Computed values

When CaAlSi(110) (I41md, No. 109) (13.4 Å thin film) is calculated with r2SCAN+D3(BJ) (remark: doubtful: it includes the strain energy of another functional's geometry), the E_surf is 1.11 J m-2. When a neutral Pt-on-La antisite in La2Pt8P (Cm) (33-atom cell, from the pure elements) is calculated with PBEsol, the energy of formation is 5.66 eV. When ordered NbW0.5Mo1.5(010) (Cmmm, No. 65) (20.2 Å thin film) is calculated with HSE06, the calculated energy gap is 0.00 eV. We ran PBEsol on Pt7Ga2Sn(100) (I4/mmm, No. 139) (4.0 Å thin film) and found that its work function Φ is 5.11 eV. We ran r2SCAN on PdAg (P-6m2, No. 187) and found that its ΔEf is -0.07 eV atom⁻¹. We ran r2SCAN on CoAg2Cu3(10-10) (P-3m1, No. 164) (9.2 Å thin film) and found that its work function Φ is 4.34 eV. When a C dopant on a N site (C_N) (site 4 of 4) in ordered Hf0.125Zr0.875N (C2/m, No. 12) (1/24 substitution) is calculated with r2SCAN+SOC, the density of electronic states g(E) within roughly 0.4 eV on either side of the Fermi level is 0.315 states/eV per atom. We ran r2SCAN on ScAg5 (Amm2, No. 38) and found that its density of electronic states g(E) within roughly 0.4 eV on either side of the Fermi level is 0.512 states/eV per atom. When Al2B2N3As(010) (Cm, No. 8) (5.3 Å thin film) is calculated with r2SCAN, the ionization potential is 5.41 eV. When Ag2SnTe3 (Cmc21) is calculated with r2SCAN, the ΔEf is -0.15 eV atom⁻¹. We ran PET-MAD-S 1.6 (machine-learned potential) on a neutral W vacancy defect (Vac_W) (site 3 of 3) in TaW3Se7Te (P3m1, No. 156) (48-atom supercell, referenced to the pure elements) (remark: doubtful: it includes the strain energy of another functional's geometry) and found that its energy of formation is 4.01 eV. We ran OFR2 on Rh3Sn (P63/mmc) and found that its density of electronic states g(E) within roughly 0.2 eV on either side of the Fermi level is 0.827 states/eV per atom.